Computed values

With DFT (r2SCAN), we obtain for BN (P63mc) (wurtzite structure, in shear on (10-10) along [-12-10], other stresses relaxed) a separation of the boron–nitrogen neighbours most extended by the load when sheared to 17.5% strain of 1.673 Å, a separation of the boron–nitrogen neighbours most extended by the load when sheared to 21% strain of 1.716 Å, a separation of the boron–nitrogen neighbours most extended by the load when sheared to 22.8% strain of 1.754 Å and a separation of the boron–nitrogen neighbours most extended by the load when sheared to 23.6% strain of 1.788 Å.